We ran PBEsol ΔSCF on r2SCAN+rVV10 geometries on a C atom (in C2H5Zn; bonded to 3 H and C) of the adsorbed product of the step O-H* + ZnEt2 → O-ZnEt* + C2H6 on a-HfO2 with OH coverage of 6.7 nm⁻² (0.84 nm⁻² coverage) (remark: not checked against measurements; one small patch, and a learned potential made the glass; the product may have lower forms) and found that its ΔE_B(C 1s) versus C bonded to 3 H and C in ZnEt2 vapour is -1.42 eV.
We ran HSE06 ΔSCF on r2SCAN+rVV10 geometries on a C atom (in a molecule with no bond to the surface; bonded to 3 H and C; one of 4 alike) of intact adsorbed Si(OEt)4 on TMS-functionalized α-cristobalite SiO2(101) with 2.4 O-TMS and 2.4 OH per nm² (0.61 nm⁻² coverage) (remark: not checked against measurements; one of several forms of this termination) and found that its ΔE_B(C 1s) versus C bonded to 3 H and C in Si(OEt)4 vapour is -0.73 eV.